| formula | case | functional | remark | E_2OH − E_molecule [eV] |
|---|---|---|---|---|
| one extra water molecule, undissociated or as two hydroxyl groups, in amorphous In-Ga oxide with In:Ga = 1:5 | mean over sites next to voids | HSE06 (relaxed in HSE06) | a learned potential made the glass; not checked against measurements, and a related check on crystals missed | -0.37 |
| single absorbed water molecule in amorphous Ga₂O₃ (as H2O or 2 OH) | at a site beside a void where it rests at charge 0 as two hydroxyls, with O bonded to Ga at 1.89 Å, Ga at 2.10 Å, and O bonded to Ga at 1.87 Å, Ga at 1.90 Å | r2SCAN meta-GGA | a learned potential made the glass; not checked against measurements, and a related check on crystals missed; one site in one model; includes a lasting rearrangement of the glass | -0.64 |